Rh6ScP4 (P-6) (r2SCAN-relaxed structure) was studied in LAK, where its product ρλ of resistivity and mean free path (constant mean free path, along a) equals 63.5 ×10⁻¹⁶ Ω m², its product ρλ of resistivity and mean free path (constant mean free path, along c) equals 16.1 ×10⁻¹⁶ Ω m² and its product ρλ of resistivity and mean free path (constant mean free path, from the conductivity's mean over directions) equals 32.1 ×10⁻¹⁶ Ω m². TiAs (P6_3/mmc) (r2SCAN-relaxed structure) was studied in r2SCAN with spin–orbit coupling, where its product ρλ of resistivity and mean free path (constant mean free path, along a) equals 21.2 ×10⁻¹⁶ Ω m², its product ρλ of resistivity and mean free path (constant mean free path, along c) equals 32.8 ×10⁻¹⁶ Ω m² and its product ρλ of resistivity and mean free path (constant mean free path, from the conductivity's mean over directions) equals 24.0 ×10⁻¹⁶ Ω m². B19 CdAu (Pmma) was studied in TASK (remark: not checked against measurements), where its product ρλ of resistivity and mean free path (constant mean free path, along a) equals 8.88 ×10⁻¹⁶ Ω m², its product ρλ of resistivity and mean free path (constant mean free path, along b) equals 9.45 ×10⁻¹⁶ Ω m², its product ρλ of resistivity and mean free path (constant mean free path, along c) equals 9.58 ×10⁻¹⁶ Ω m² and its product ρλ of resistivity and mean free path (constant mean free path, averaged over directions) equals 9.29 ×10⁻¹⁶ Ω m². PdMg3 (P6_3cm) (r2SCAN-relaxed structure) was studied in r²SCAN, where its product ρλ of resistivity and mean free path (constant mean free path, along a) equals 13.4 ×10⁻¹⁶ Ω m², its product ρλ of resistivity and mean free path (constant mean free path, along c) equals 11.7 ×10⁻¹⁶ Ω m² and its product ρλ of resistivity and mean free path (constant mean free path, from the conductivity's mean over directions) equals 12.8 ×10⁻¹⁶ Ω m². Al2Ba (Fd-3m) (r2SCAN-relaxed structure) was studied in r²SCAN, where its product ρλ of resistivity and mean free path (constant mean free path) equals 14.9 ×10⁻¹⁶ Ω m². SnAuNa (Pnma) (at the r2SCAN equilibrium geometry, lattice constants ordered b < a < c) was studied in LAK, where its product ρλ of resistivity and mean free path (constant mean free path, along a) equals 38.8 ×10⁻¹⁶ Ω m², its product ρλ of resistivity and mean free path (constant mean free path, along b) equals 20.2 ×10⁻¹⁶ Ω m², its product ρλ of resistivity and mean free path (constant mean free path, along c) equals 23.4 ×10⁻¹⁶ Ω m² and its product ρλ of resistivity and mean free path (constant mean free path, from the conductivity's mean over directions) equals 25.4 ×10⁻¹⁶ Ω m². Mo2Hf (P6_3/mmc) (r2SCAN-relaxed structure) was studied in PBEsol, where its product ρλ of resistivity and mean free path (constant mean free path, along a) equals 13.8 ×10⁻¹⁶ Ω m², its product ρλ of resistivity and mean free path (constant mean free path, along c) equals 16.9 ×10⁻¹⁶ Ω m² and its product ρλ of resistivity and mean free path (constant mean free path, from the conductivity's mean over directions) equals 14.7 ×10⁻¹⁶ Ω m². TaInS2 (P6_3/mmc) (r2SCAN-relaxed structure) was studied in PBEsol (remark: without dispersion, so weakly bound layers or chains may lie too far apart), where its product ρλ of resistivity and mean free path (constant mean free path, along a) equals 19.4 ×10⁻¹⁶ Ω m², its product ρλ of resistivity and mean free path (constant mean free path, along c) equals 35.3 ×10⁻¹⁶ Ω m² and its product ρλ of resistivity and mean free path (constant mean free path, from the conductivity's mean over directions) equals 22.8 ×10⁻¹⁶ Ω m². Within LAK, jacutingaite (Pt2HgSe3) (r2SCAN-relaxed structure) is found to have a product ρλ of resistivity and mean free path (constant mean free path, along a) of 85.1 ×10⁻¹⁶ Ω m², a product ρλ of resistivity and mean free path (constant mean free path, along c) of 124 ×10⁻¹⁶ Ω m² and a product ρλ of resistivity and mean free path (constant mean free path, from the conductivity's mean over directions) of 95.1 ×10⁻¹⁶ Ω m². Within r2SCAN with spin–orbit coupling, In2Ir (Fddd) (r²SCAN geometry, a < b < c setting) is found to have a product ρλ of resistivity and mean free path (constant mean free path, along a) of 13.1 ×10⁻¹⁶ Ω m², a product ρλ of resistivity and mean free path (constant mean free path, along b) of 17.0 ×10⁻¹⁶ Ω m², a product ρλ of resistivity and mean free path (constant mean free path, along c) of 18.1 ×10⁻¹⁶ Ω m² and a product ρλ of resistivity and mean free path (constant mean free path, from the conductivity's mean over directions) of 15.8 ×10⁻¹⁶ Ω m². NiAs-type IrSb (r2SCAN-relaxed structure) was studied in r²SCAN (remark: the lattice has imaginary phonons at 295 K in one or more functionals), where its product ρλ of resistivity and mean free path (constant mean free path, along a) equals 9.76 ×10⁻¹⁶ Ω m², its product ρλ of resistivity and mean free path (constant mean free path, along c) equals 9.75 ×10⁻¹⁶ Ω m² and its product ρλ of resistivity and mean free path (constant mean free path, from the conductivity's mean over directions) equals 9.76 ×10⁻¹⁶ Ω m². L10 ZnNi was studied in r2SCAN with spin–orbit coupling (remark: not checked against measurements), where its product ρλ of resistivity and mean free path (constant mean free path, along a) equals 13.6 ×10⁻¹⁶ Ω m², its product ρλ of resistivity and mean free path (constant mean free path, along c) equals 6.32 ×10⁻¹⁶ Ω m² and its product ρλ of resistivity and mean free path (constant mean free path, averaged over directions) equals 9.83 ×10⁻¹⁶ Ω m². Within HSE06, ThCr2Si2-type Co2SrSi2 (r2SCAN-relaxed structure) is found to have a product ρλ of resistivity and mean free path (constant mean free path, along a) of 24.6 ×10⁻¹⁶ Ω m², a product ρλ of resistivity and mean free path (constant mean free path, along c) of 18.0 ×10⁻¹⁶ Ω m² and a product ρλ of resistivity and mean free path (constant mean free path, from the conductivity's mean over directions) of 21.9 ×10⁻¹⁶ Ω m². Within PBEsol, V3B2 (P4/mbm) (r2SCAN-relaxed structure) is found to have a product ρλ of resistivity and mean free path (constant mean free path, along a) of 16.1 ×10⁻¹⁶ Ω m², a product ρλ of resistivity and mean free path (constant mean free path, along c) of 9.83 ×10⁻¹⁶ Ω m² and a product ρλ of resistivity and mean free path (constant mean free path, from the conductivity's mean over directions) of 13.3 ×10⁻¹⁶ Ω m². Sn2Rh (I4/mcm) (r2SCAN-relaxed structure) was studied in PBEsol, where its product ρλ of resistivity and mean free path (constant mean free path, along a) equals 13.2 ×10⁻¹⁶ Ω m², its product ρλ of resistivity and mean free path (constant mean free path, along c) equals 19.5 ×10⁻¹⁶ Ω m² and its product ρλ of resistivity and mean free path (constant mean free path, from the conductivity's mean over directions) equals 14.8 ×10⁻¹⁶ Ω m². Au3K2 (Immm) (r²SCAN geometry, a < b < c setting) was studied in r²SCAN, where its product ρλ of resistivity and mean free path (constant mean free path, along a) equals 21.6 ×10⁻¹⁶ Ω m², its product ρλ of resistivity and mean free path (constant mean free path, along b) equals 20.9 ×10⁻¹⁶ Ω m², its product ρλ of resistivity and mean free path (constant mean free path, along c) equals 61.4 ×10⁻¹⁶ Ω m² and its product ρλ of resistivity and mean free path (constant mean free path, from the conductivity's mean over directions) equals 27.2 ×10⁻¹⁶ Ω m².